Computed values

Compound & Space group & Method & Result \\
\hline
Mg3BN3 & P63/m & PET-OMat-S (machine-learned potential) & second-order elastic constant C$_{44}$ 86.33 GPa; VRH Poisson's ratio 0.228; speed of sound (longitudinal, polycrystalline) 9.199 km s⁻¹; S-wave velocity of the polycrystalline material 5.459 km s⁻¹; Θ$_D$ (elastic) 826.2 K \\
Co1 Pd8 & I4/mmm & EAM (force field) & second-order elastic constant C$_{44}$ 80.30 GPa; maximum phonon frequency at Γ (simulation cell) 202.2 cm^-1; VRH Poisson's ratio 0.373; speed of sound (longitudinal, polycrystalline) 4.856 km s⁻¹; S-wave velocity of the polycrystalline material 2.186 km s⁻¹; Θ$_D$ (elastic) 301.9 K \\
Cu4 Ni1 & I4/mmm & PET-OMat-S (machine-learned potential) & second-order elastic constant C$_{44}$ 90.95 GPa; VRH Poisson's ratio 0.336; speed of sound (longitudinal, polycrystalline) 5.068 km s⁻¹; S-wave velocity of the polycrystalline material 2.521 km s⁻¹; Θ$_D$ (elastic) 372.8 K \\
Mo1 Ni5 & P-62m & EAM (force field) & second-order elastic constant C$_{44}$ 35.98 GPa; VRH Poisson's ratio 0.355; speed of sound (longitudinal, polycrystalline) 4.819 km s⁻¹; S-wave velocity of the polycrystalline material 2.287 km s⁻¹; Θ$_D$ (elastic) 338.2 K \\